Formula	System	Method	Remark	Desorption energy of the etch product [eV]
fluorinated α-Al2O3(0001), with 10.2 F per nm²	reaction Al(OiPr)3* → Al vacancy + Al(OiPr)3(g) at a top Al atom (originally bonded to 3 F and 3 O), in a rebuilt form of the surface, 1.37 nm² cell	ωB97M-V//r2SCAN+rVV10	not checked against measurements; the surface has many rebuilt forms, and lower ones may exist	7.44
α-AlF3(01-12) at its sixfold-coordinated site	reaction Al(HCOO)3* → Al vacancy + Al(HCOO)3(g) at a top Al atom (originally bonded to 6 F), in-plane supercell area: 1.92 nm2	r2SCAN+rVV10	not checked against measurements; a state may be metastable	6.70
GaF3(01-12) with one added GaF3 unit	reaction Ga(OCH3)2* + F* → GaF(OCH3)2(g) at the added Ga atom (originally bonded to 6 F), in-plane supercell area: 2.01 nm2	HSE06-D3(BJ)//r2SCAN+rVV10	not checked against measurements	3.58
ZrO2(-111) (monoclinic, fluorinated surface, 18.0 F/nm²)	reaction Zr(NMe2)3* + F* → Zr vacancy + ZrF(NMe2)3(g) at a top Zr atom (originally bonded to 6 F; already out on the surface, 6.4 Å from its lattice site), restructured surface, 1.33 nm² supercell	rev-vdW-DF2//r2SCAN+rVV10	not checked against measurements; the last uptake includes an O atom's return to its site; the surface has many rebuilt forms, and lower ones may exist; the surface is metastable, as it has a lower form	2.39
ZrF4 (amorphous)	reaction Zr(CO)2* + 4 F* → Zr vacancy + ZrF4(CO)2(g) at a top Zr atom (originally bonded to 6 F), in-plane supercell area: 1.39 nm2	HSE06-D3(BJ)//r2SCAN+rVV10	not checked against measurements; one site of one small amorphous model	2.83